| Crystal | Symmetry | Case | Method | Remark | Result |
|---|---|---|---|---|---|
| amorphous multicomponent oxide with In, Ga and Zn cations in a mole ratio of 4:1:1 | - | In atom (bonded to 5 O at 2.03 to 2.47 Å), sample 6, generated by quenching, no defect introduced | r²SCAN with semicore states | such values missed their lab check, which had only other elements; a learned potential made the glass | quadrupole coupling C_Q of ¹¹⁵In -424 MHz |
| interstitial Zn near the a-SiO<sub>2</sub>/a-InGaZnO<sub>4</sub> interface (model 2) | - | 3.9 Å into the amorphous SiO2 from interface 2, bonded to 3 O at charge +2, unbonded at charge 0, Fermi level at the VBM of amorphous InGaZnO4, against hcp Zn | HSE06 | one site in one model; not converged with the cell's size; its depth differs with its charge; a hybrid's energy for a metal is a doubtful reference; not checked against measurements | formation energy (charge +2) -5.90 eV |
| vapor-phase conversion of WH<sub>2</sub>F<sub>4</sub> and SiH<sub>4</sub> into WH<sub>3</sub>F<sub>3</sub> and SiH<sub>3</sub>F by exchange of ligands | - | - | transition-state theory with Eckart tunneling on PBE0-D3(BJ)//ωB97X-D3(BJ) | not checked against measurements; a structure keeps a stray imaginary mode | log10 of the rate constant in cm³ molecule⁻¹ s⁻¹ (100 °C, high-pressure limit) -16.1; log10 of the rate constant in cm³ molecule⁻¹ s⁻¹ (200 °C, high-pressure limit) -15.5; log10 of the rate constant in cm³ molecule⁻¹ s⁻¹ (300 °C, high-pressure limit) -15.1; log10 of the rate constant in cm³ molecule⁻¹ s⁻¹ (400 °C, high-pressure limit) -14.8 |
| interstitial hydrogen in amorphous indium gallium tin oxide (In:Ga:Sn = 1:1:1) | - | averaged over sites | r²SCAN | a learned potential made the glass; probably too shallow; leaves out levels buried in the valence band, so may be too shallow | filled Kohn-Sham level of H relative to the conduction band minimum (charge -1) -1.01 eV |
| monoclinic ZrO2 | P21/c | La on Zr's site next to N on O's site, charge +1, spin 1/2, on the O site with 3 Zr at a mean 2.09 Å, about C1 symmetry, nucleus: O with 1 N at 1.38 Å and 3 Zr at 2.29 to 2.33 Å, 1.38 Å from the atom with the most spin | r²SCAN on HSE06 geometries | - | quadrupole coupling eQVzz/h of ¹⁷O -11.6 MHz; net spin on the atom (in its Voronoi cell) 0.130 electrons |
| Cu | Fm-3m | randomly placed Ir atoms on Cu sites, 12.0 per 100 lattice sites | LDA on PBEsol geometries | - | density of states at the Fermi level 0.42 states/(eV atom) |
| gaseous CF2C(OH)CHC(CF3)OH | - | 10 Pa in 100 Pa of N2 | unimolecular rate theory on CCSD(T)//PBE0-D3(BJ) | the same calculation in ωB97M-V missed its lab check on main-group rates; faster routes may be missing | log10 of the total one-step unimolecular decomposition rate in s⁻¹ (100 °C) -13.6; log10 of the total one-step unimolecular decomposition rate in s⁻¹ (200 °C) -7.9; log10 of the total one-step unimolecular decomposition rate in s⁻¹ (300 °C) -4.1; log10 of the total one-step unimolecular decomposition rate in s⁻¹ (400 °C) -1.5; temperature at which the total one-step unimolecular decomposition rate reaches 0.01 s⁻¹ 380 °C |
| bare TiSi<sub>2</sub> (001) substrate (C54 phase) | - | O atom (bonded to C; O-C 1.14 Å) of intact adsorbed Mo(CO)6, areal coverage of 0.64 per square nanometer | PBEsol ΔSCF on r²SCAN+rVV10 geometries | its lab check passed, but had no case like this; the thin slab distorts; the surface is metastable, as it has a lower form; at best metastable, as a reacted form is lower | core-level O 1s binding energy (from the Fermi level, calibrated to one measured line) 532.90 eV |
| AlSc | Pm-3m, no. 221 | vacancy-mediated migration of magnesium, substitutional on the Sc site, paired with V_Sc | RPBE on r²SCAN geometries | not checked against measurements; the whole cell distorts, so it may depend on the cell's size; an upper bound; activation energies built on it missed their lab check | migration barrier (in all three dimensions) 1.39 eV; top of the highest hop in which the guest moves (above the lowest guest-vacancy pair) 1.19 eV |
| pristine TiC(100) | - | recoil ejection of Ti from the surface, Ti recoil perpendicular to and away from the surface, site 0.10 Å below the outermost atom, 5 Ti–C surface bonds, cell area 0.75 nm², 0 K | r²SCAN | - | mean length of its Ti-C bonds to the surface (before the kick) 2.14 Å; Bader charge of the kicked Ti (before the kick) 1.72 e; mean Bader charge of the C bonded to it (before the kick) -1.70 e |
| substrate-free Hf<sub>0.5</sub>Zr<sub>0.5</sub>O<sub>2</sub> film 6 cation layers thick, cut parallel to the (001) plane of the monoclinic P21/c crystal | - | Hf/Zr alternating planes, 2×1 cell, bare surfaces, 2 Sm_Hf and 1 V_O per 53 Å² cell, dopants in the subsurface cation layer of the face whose vacuum level was lower before doping | r²SCAN on r²SCAN+rVV10 geometries | not checked against measurements | solution energy (taking up bixbyite Sm2O3 and giving off monoclinic HfO2) 0.570 eV per Sm; change on doping in the vacuum-level step (face with the higher vacuum level before doping minus face with the lower vacuum level before doping) 0.69 eV |
| CaF<sub>2</sub> (calcium fluoride) | Fm-3m, no. 225 | potassium at the calcium position (K<sub>Ca</sub>) | DD-RSH-CAM | the host's gap may be too wide; this method missed its lab check | transition level above valence band (+1/0) 3.11 eV; transition level below conduction band (+1/0) 10.23 eV; transition level above valence band (0/-1) 3.72 eV; transition level below conduction band (0/-1) 9.62 eV |
| the reaction Ir(CH2CHCHCH2)(Cp)* → Ir(Cp)* + CH2CHCHCH2* on Ir(111) precovered with 7.4 O per nm² | - | 1.61 nm² cell | harmonic transition-state theory on RPBE//rev-vdW-DF2 | DFT didn't follow the whole path; may be too fast, as any rise to the separated fragments isn't counted; the reactant is unbound in this method, so this means little | log10 of the forward rate constant in s⁻¹ (200 °C) 2.3; log10 of the forward rate constant in s⁻¹ (300 °C) 4.3; log10 of the forward rate constant in s⁻¹ (400 °C) 5.7 |
| amorphous phase of Co<sub>20</sub>Si<sub>80</sub> | - | melt-quenched, ferromagnetic initial moments, static lattice | LDA + Kubo-Greenwood on PBEsol geometries | the same calculation in PBEsol missed its lab check on glasses; such Si-rich glasses come out far too low; not fully relaxed; a learned potential made the glass | residual resistivity of one spin channel alone (spin parallel to the starting moments) 390 μΩ cm; residual resistivity of one spin channel alone (spin antiparallel to the starting moments) 390 μΩ cm |
| the reaction Si3H8* → SiH3SiH2SiH2* + H* on Si-terminated NbSi2(10-12) precovered with 16.9 Nb per nm² | - | 1.53 nm² cell | RPBE//rev-vdW-DF2 | the surface itself rearranges; the layer rearranges into a lower form than its reference; the layer is metastable; no saddle, as the path falls straight to the products; a reactant or product has no intact minimum; further bonds break past the saddle | energy of the proposed path's top relative to the gas-phase reactant -1.44 eV |
| GaP (gallium(III) phosphide) | - | oxygen at the phosphorus position complexed with tellurium at the phosphorus position (O<sub>P</sub>–Te<sub>P</sub>), charge +1, spin 1/2, about C1 symmetry, nucleus: Ga with 3 P at 2.36 to 2.37 Å, with the most spin | HSE06 | this charge is never the stable one; the isotropic part lacks core polarization | isotropic ⁶⁹Ga hyperfine coupling a 1649 MHz; axial ⁶⁹Ga hyperfine coupling b (A∥ = a + 2b) 81.4 MHz |